DFT results

- MnGaGe (P4/nmm), (100) surface, 3.9 Å film: r2SCAN meta-GGA net magnetic moment 1.31 μB per atom
- K3GaP2 (C2/c): PET-OMat-S (machine-learned potential) lowest optical phonon at the zone centre (negative if imaginary) 26.17 cm⁻¹
- SrCa3Mg8 (P3m1): MACE-MPA-0 (machine-learned potential) transverse speed of sound in a polycrystal 3.015 km/s, elastic Debye temperature 323.9 K
- MnS (Fm-3m), (110) face, t_film = 8.5 Å: DFT-LDA work function 4.58 eV
- SrCaPBr (P4/mmm), (110) face, t_film = 6.1 Å: DFT (PBE) surface energy 0.34 J/m²
- Cd6Se5Te (P3m1), neutral Se vacancy (site 2 of 5), 36-atom cell, from the pure elements: PBEsol+D3 (remark: doubtful: it includes the strain energy of another functional's geometry) formation energy 3.12 eV
- CaNi2Ge2 (I4/mmm): DFT (PBEsol) volume 16.1 Å³ per atom
- K2BiNbO6 (Fm-3m), substitutional Zr on the Bi site, 1 of 4 replaced: RPBE (remark: doubtful) net spin moment of the cell 0.000 μB, largest spin moment on one atom 0.000 μB
- Ta8CoNi3 (P422): EAM (force field) transverse speed of sound in a polycrystal 1.827 km/s, elastic Debye temperature 245.6 K
- MgZn5O6 (R3), substitutional Al on the Zn site (site 1 of 3), 1 of 20 replaced: PET-OMAD-S (machine-learned potential) substitution energy -3.03 eV
- Al2NP (P3m1), (11-20) surface, 8.6 Å film: HSE06 hybrid DFT electron affinity 3.50 eV
- Hg4ZnSe5 (R3m), (11-20) face, t_film = 8.5 Å: PET-OMat-S (machine-learned potential) surface energy 0.11 J/m²
- ZrN (P63/mmc), (10-10) surface, 8.2 Å film: DFT (PBEsol) mean distance to the nearest neighbour 2.223 Å, distance between the film's outermost nuclei 6.864 Å, shortest distance between two atoms 2.188 Å
- Pd6SiGe2 (P3): SCAN (remark: doubtful: it includes the strain energy of another functional's geometry) formation energy -0.64 eV per atom
- BaSrTi2O6 (I4mm): r2SCAN meta-GGA (remark: doubtful: it includes the strain energy of another functional's geometry) formation energy -3.39 eV per atom
- rutile VO2, (100) face, t_film = 4.6 Å: DFT (PBE) mean distance to the nearest neighbour 1.800 Å, distance between the film's outermost nuclei 4.186 Å, shortest distance between two atoms 1.796 Å